Computed values

compound & symmetry & case & functional & remark & total magnetic moment per cell [μB] & maximum local spin moment [μB] \\
\hline
monoclinic Al$_{5}$Ga$_{2}$N$_{7}$ & C2/m, monoclinic & C incorporated on the N sublattice (next to 4 Al and 2 Ga), 1 in 21 & SCAN+rVV10 & - & 1 & 0.252 \\
orthorhombic Al$_{2}$Ga$_{3}$InN$_{6}$ & Pmm2, orthorhombic & C incorporated on the N sublattice (site 2 of 4), 1 in 12 & r2SCAN+rVV10 & doubtful: the moment doesn't fit the electron count, so bands are partly filled on this k-mesh & 0.871 & 0.219 \\
monoclinic Al$_{2}$NP & Cm, monoclinic & Ge incorporated on the P sublattice (site 1 of 2), 1 in 8 & LDA & doubtful & 0.003 & 0.000 \\
cubic CaCu$_{3}$O$_{12}$Sn$_{4}$ & Im$\bar{3}$, cubic & neutral Sn vacancy defect, 40-atom cell & LDA & doubtful: the run may have ended in a false, metastable or unconverged electronic or spin state & 0.000 & 0.000 \\